{"formula": "Zn2Cr3O8", "sg": "C2/m", "case": "(100) surface, 4.7 Å film", "xc": "r²SCAN", "surface energy [J/m²]": 0.72}
{"formula": "In4Al2NP5", "sg": "Pm", "case": "Ge substituting for P (site 4 of 5), 1 in 10", "xc": "PET-OMat-S (machine-learned potential)", "substitution energy [eV]": 1.59}
{"formula": "Sr-La-Ag-In compound SrLaAgIn", "sg": "F4̄3m, cubic", "xc": "PBEsol", "lowest optical phonon at the zone centre (negative if imaginary) [cm⁻¹]": 56.72}
{"formula": "La2PtCu3Al4", "sg": "P-4m2", "case": "Cd substituting for Al (site 2 of 3), 1 in 16", "xc": "rev-vdW-DF2", "density of states within about 0.4 eV of the Fermi level [states/eV per atom]": 0.657}
{"formula": "Cl1 F2 Na1 Sn1", "sg": "P2₁/m, monoclinic", "case": "(110) surface plane, t_film = 10.0 Å", "xc": "HISS", "ionization potential [eV]": 6.90}
{"formula": "Ga5 In3 S3 Se5", "sg": "P3m1, trigonal", "case": "arsenic substitutional on selenium (site 5 of 5), substitution level 1/15", "xc": "r²SCAN+D3(BJ)-ATM", "substitution energy [eV]": 2.06}
{"formula": "L12 VPt₃", "case": "chromium substitutional on platinum, substitution level 1/24", "xc": "PBEsol", "remark": "doubtful", "density of states within about 0.4 eV of the Fermi level [states/eV per atom]": 1.019, "spin polarisation near the Fermi level [%]": 59.28, "net spin moment of the cell [μB]": 7.695, "largest spin moment on one atom [μB]": 2.069}
{"formula": "C4 Hf2 Si1 Ti1", "sg": "P3m1, trigonal", "case": "(112̄0) surface plane, t_film = 8.5 Å", "xc": "optB88-vdW", "ionization potential [eV]": 3.52}
{"formula": "SnAu", "case": "(110) film, about 15 Å thick, with Bi for the outermost Sn", "xc": "HSE06", "density of states within about 0.2 eV of the Fermi level [states/eV per atom]": 0.363}
{"formula": "digallium pentatelluride (Ga₂Te₅)", "sg": "I4/m, tetragonal", "xc": "PET-OMat-S (machine-learned potential)", "volume [Å³ per atom]": 33.9}
{"formula": "Ru-Pt-Al compound RuPt₇Al₈", "sg": "Pm3̄m, cubic", "xc": "v2-sregTM", "computed band gap [eV]": 0.00}
{"formula": "CoIn2", "sg": "Fddd", "case": "(100) surface, 7.7 Å film", "xc": "HSE06", "remark": "doubtful: the cells may differ in a second way, such as a distortion that only some of them made, so their differences needn't come from the stated change", "work function [eV]": 3.89}
{"formula": "Bi1 In2 Sb1 Te4", "sg": "P2/m, monoclinic", "case": "phosphorus substitutional on tellurium (next to 2 Bi, 3 In and 1 Sb), substitution level 1/16", "xc": "r²SCAN+D3(BJ)", "remark": "doubtful: it includes the strain energy of another functional's geometry", "substitution energy [eV]": 0.47}
{"formula": "beta-MoGe2", "sg": "I4/mmm", "xc": "HSEsol", "density of states within about 0.4 eV of the Fermi level [states/eV per atom]": 0.106}
{"formula": "Sc-Ag-In compound Sc₃AgIn₂", "sg": "P4/mmm, tetragonal", "case": "(110) surface plane, t_film = 4.7 Å", "xc": "LDA", "work function [eV]": 3.45}
{"formula": "silver aluminate (AgAlO₂)", "sg": "P6₃/mmc, hexagonal", "case": "copper substitutional on silver, substitution level 1/8", "xc": "optB86b-vdW", "remark": "doubtful: it includes the strain energy of another functional's geometry", "substitution energy [eV]": -0.23}
{"formula": "AgAuCuSn", "case": "(010) film, about 9 Å thick (on the ordered crystal's own axes), with In for the outermost Ag", "xc": "PBEsol", "work function [eV]": 4.26}
{"formula": "Nb2MoAlC2", "sg": "P3m1", "case": "neutral Mo vacancy (3-fold site), 48-atom cell, from the pure elements", "xc": "BEEF-vdW", "remark": "doubtful: it includes the strain energy of another functional's geometry", "defect formation energy [eV]": 1.25}
{"formula": "Ni6Cu5Al", "sg": "Immm", "case": "(001) surface, 5.3 Å film", "xc": "HSE06", "computed band gap [eV]": 0.00}
{"formula": "zirconium manganese germanide ZrMnGe₂", "sg": "P4/nmm, tetragonal", "case": "(101) surface plane, t_film = 10.4 Å", "xc": "PBEsol", "surface energy [J/m²]": 1.93}
{"formula": "magnesium cadmium oxide MgCd₄O₅", "sg": "I4/m, tetragonal", "case": "(001) surface plane, t_film = 9.2 Å", "xc": "HSE06", "computed smallest direct gap [eV]": 1.898}
{"formula": "Pd-Au-Al compound Pd₅AuAl₆", "sg": "P2/m, monoclinic", "case": "neutral gold-on-palladium antisite (site 2 of 3), supercell size: 24 atoms", "xc": "MS-PBEl", "density of states within about 0.4 eV of the Fermi level [states/eV per atom]": 0.247}
{"formula": "barium scandium tantalum oxide Ba₃ScTa₂O₉", "sg": "P3̄m1, trigonal", "case": "neutral oxygen self-interstitial, 30-atom supercell, elemental reference states", "xc": "r²SCAN+rVV10", "defect formation energy [eV]": -1.37}
{"formula": "Sc2Rh4ZnSn", "sg": "R-3m", "case": "(10-10) surface, 3.8 Å film", "xc": "r²SCAN", "surface energy [J/m²]": 1.88}